SOGGA11 predicts that neutral interstitial hafnium in HfTe [P-6m2, hexagonal] (supercell of 36 atoms) has a DOS near EF (about ±0.4 eV) of 0.359 states/eV per atom.
rev-vdW-DF2 predicts that substitutional iodine on the selenium site (site 2 of 4) in W3NbSe8 [Pmm2, orthorhombic] (1 of 16 replaced) has a DOS near EF (about ±0.4 eV) of 0.272 states/eV per atom.
DFT-PBEsol gives substitutional gallium on the aluminum site in TaAlC2 [P3m1, trigonal] (1 of 9 replaced) a DOS near EF (about ±0.4 eV) of 0.247 states/eV per atom.
OFR2 predicts that GaPtSc [Pnma, orthorhombic] has a DOS near EF (about ±0.4 eV) of 0.518 states/eV per atom.
DFT-r2SCAN gives MoNb2Ta5C8 [Pm, monoclinic] a DOS near EF (about ±0.4 eV) of 0.656 states/eV per atom and a mixing energy relative to Ta3NbC4 and NbMo3C4 in the Fmm2 structure of 2.085 meV/atom.
AM05 predicts that a neutral nickel monovacancy in NiHfP [Pnma, orthorhombic] (supercell of 24 atoms) has a DOS near EF (about ±0.4 eV) of 0.477 states/eV per atom.
DFT (LDA) predicts that LiGe2As3 [Imm2, orthorhombic] has a DOS near EF (about ±0.4 eV) of 0.120 states/eV per atom.
DFT-PBEsol predicts that W substituting for Cr in CrGa4 [R-3m] (1 in 5) has a DOS near EF (about ±0.4 eV) of 0.242 states/eV per atom.
N12 gives a neutral cobalt-on-nickel antisite defect in L10 NiCo (supercell of 32 atoms) a DOS near EF (about ±0.4 eV) of 1.220 states/eV per atom, a degree of spin polarisation around EF of -67.76 %, a cell spin magnetic moment of 35.66 μ_B and a largest atomic spin magnetic moment of 1.590 μ_B.
SCAN predicts that W2Ti [Fd-3m, cubic] has a DOS near EF (about ±0.4 eV) of 0.511 states/eV per atom.
TASK predicts that InB2P2As [P3m1, trigonal] has a DOS near EF (about ±0.4 eV) of 0.076 states/eV per atom.
DFT-r2SCAN predicts that Pd2Ni2GeTi [P4mm, tetragonal] (remark: doubtful: the average over energy may be far from the value at the Fermi level itself, and can even change the other way) has a DOS near EF (about ±0.4 eV) of 0.529 states/eV per atom.
DFT-r2SCAN gives substitutional cadmium on the aluminum site (site 3 of 5) in Al12Ga3Zn [P4/mmm, tetragonal] (1 of 24 replaced) a DOS near EF (about ±0.4 eV) of 0.337 states/eV per atom.
AM05 gives VNb4C2N3 [P3m1, trigonal] a DOS near EF (about ±0.4 eV) of 0.508 states/eV per atom.
MS-B86bl predicts that a neutral zinc-on-copper antisite defect (site 2 of 3) in ZnCu4Ca2Ge3 [P-4m2, tetragonal] (supercell of 30 atoms) has a DOS near EF (about ±0.4 eV) of 0.379 states/eV per atom.
rev-vdW-DF2 predicts that substitutional silicon on the tin site in Cu3Au-type SnPt3 (12.5% Si doping) has a DOS near EF (about ±0.4 eV) of 0.365 states/eV per atom.
r2SCAN+SOC predicts that Cu6As2PS7 [Cc, monoclinic] (intermediate defect pair) has a DOS near EF (about ±0.4 eV) of 0.325 states/eV per atom.
DFT-r2SCAN predicts that Ge substituting for Si in Pt2ZnSi2 [C2/m] (25% Ge) has a DOS near EF (about ±0.4 eV) of 0.257 states/eV per atom.
DFT-r2SCAN gives substitutional tungsten on the scandium site (3-fold site) in Sc3C2Sb [P63/mmc, hexagonal] (1 of 18 replaced) (remark: doubtful: the cells may differ in a second way, such as a distortion that only some of them made, so their differences needn't come from the stated change) a DOS near EF (about ±0.4 eV) of 0.320 states/eV per atom.
DFT (LDA) gives neutral hydrogen in an interstitial position in AlNbZrC [P-6m2, hexagonal] (supercell of 32 atoms) a DOS near EF (about ±0.4 eV) of 0.363 states/eV per atom.
r2SCAN+rVV10 predicts that Mo3Rb2As3 [P-6m2, hexagonal] has a DOS near EF (about ±0.4 eV) of 0.501 states/eV per atom.
HSE12s predicts that substitutional yttrium on the titanium site in Cu3Au-type Ir3Ti (1 of 8 replaced) has a DOS near EF (about ±0.4 eV) of 0.524 states/eV per atom.
DFT (LDA) predicts that Sn4Co3 [R-3m, rhombohedral] has a DOS near EF (about ±0.4 eV) of 0.969 states/eV per atom.
DFT-HSE06 gives a neutral strontium monovacancy in Ag2Au3Sr [P6/mmm, hexagonal] (supercell of 36 atoms) (remark: doubtful) a DOS near EF (about ±0.4 eV) of 0.282 states/eV per atom.
DFT-PBEsol gives a neutral copper monovacancy (next to 3 Al and 8 Cu) in Al3Cu7Ru2 [P3m1, trigonal] (supercell of 36 atoms) a DOS near EF (about ±0.4 eV) of 0.504 states/eV per atom.
DFT-PBEsol gives substitutional tin on the germanium site in CoIrMnGe [F-43m, cubic] (25% Sn doping) a DOS near EF (about ±0.4 eV) of 0.392 states/eV per atom, a degree of spin polarisation around EF of 48.04 %, a cell spin magnetic moment of 20 μ_B and a largest atomic spin magnetic moment of 3.401 μ_B.
DFT-r2SCAN predicts that P substituting for S in Sc4ZnS2 [P21/m] (1 in 8) has a DOS near EF (about ±0.4 eV) of 0.597 states/eV per atom.
optB88-vdW predicts that Ni12Mn3Ta [P4/mmm, tetragonal] has a DOS near EF (about ±0.4 eV) of 0.897 states/eV per atom, a degree of spin polarisation around EF of 20.48 % and a largest atomic spin magnetic moment of 3.253 μ_B.
DFT-HSE06 predicts that substitutional vanadium on the indium site in TiAl3-type InPd3 (1 of 8 replaced) has a DOS near EF (about ±0.4 eV) of 0.333 states/eV per atom, a degree of spin polarisation around EF of 6.27 % and a largest atomic spin magnetic moment of 2.344 μ_B.
r2SCAN-L gives WAl5 [P6322] a DOS near EF (about ±0.4 eV) of 0.192 states/eV per atom.
GAM predicts that a neutral Ta vacancy in Ta2PdC [R-3m] (28-atom cell) has a DOS near EF (about ±0.4 eV) of 0.520 states/eV per atom.
DFT-PBEsol predicts that Cu3SbS4 [P-43m, cubic] has a DOS near EF (about ±0.4 eV) of 0.358 states/eV per atom.